First-principles data

Crystal; Space group; Case; Functional; κL along the highest-κ direction at 300 K (r2SCAN, BTE) [W/(m K)]; Average LTC at 300 K excluding isotope scattering, from r2SCAN Boltzmann transport calculations [W/(m K)]; Proportion of heat-carrying phonon scattering due to four-phonon interactions in an r2SCAN BTE calculation at 300 K [%]; Phonon mean-free-path at a normalised accumulated thermal conductivity of 0.5 at 300 K (Peierls–Boltzmann equation, r²SCAN) [nm]; κL along a at 300 K (BTE, r2SCAN) [W/(m K)]; BTE-calculated b-direction phonon thermal conductivity κph at 300 K in r2SCAN [W/(m K)]
Na6LaBi3; R-3m; temperature: 300; r2SCAN; 0.69; 0.64; 19.0; 7.5; 0.69; 0.69